{"formula": "monoclinic HfO2", "case": "complex formed by lanthanum substituting for hafnium and scandium substituting for hafnium (La_Hf–Sc_Hf), charge -1, spin 1/2, about C1 symmetry, nucleus: O with 1 O at 2.11 Å, 3 Hf at 2.16 to 2.18 Å and 1 Sc at 2.63 Å, 2.11 Å from the atom with the most spin", "xc": "DD-PBE0 on HSE06 geometries", "remark": "this charge is never the stable one", "isotropic ¹⁷O hyperfine constant A_iso [MHz]": -76.3, "¹⁷O dipolar hyperfine coupling T (A∥ = a_iso + 2T) [MHz]": -74.6, "¹⁷O CQ [MHz]": -6.76, "Voronoi spin population of the atom [electrons]": 0.456}
{"formula": "theta-Al2O3", "case": "complex formed by magnesium substituting for aluminum and silicon substituting for aluminum (Mg_Al–Si_Al), charge +1, spin 1/2, on the Al site with 4 O at a mean 1.77 Å and the Al site with 6 O at a mean 1.93 Å, about C1 symmetry, nucleus: O with 3 Al at 1.77 to 1.90 Å, 3.09 Å from the atom with the most spin", "xc": "HSE06 hybrid DFT", "remark": "HSE06, which gave the structure, may spread the hole too far", "isotropic ¹⁷O hyperfine constant A_iso [MHz]": -3.20, "¹⁷O dipolar hyperfine coupling T (A∥ = a_iso + 2T) [MHz]": -4.18, "¹⁷O CQ [MHz]": 2.64, "EFG asymmetry (Vxx − Vyy)/Vzz": 0.32, "Voronoi spin population of the atom [electrons]": 0.022, "PAW-sphere s spin population of the atom [electrons]": 0.001}